monoclinic NaOH (P21/m), (010) surface, 15.2 Å film
functional: PBE+D4
ionization potential (IP): 3.94 eV

wurtzite InN (P63mc, #186), C substituting for N, 5.56% C-doped
functional: LDA
remark: doubtful
total magnetic moment per cell: 0.000 Bohr magnetons
maximum local spin moment: 0.000 Bohr magnetons